Simulation summary

Formula	Space group	Functional	Mass density [g cm⁻³]	Energy above the convex hull of competing phases [meV per atom]
tetragonal WMoF6	No. 123	r²SCAN+U	4.67	13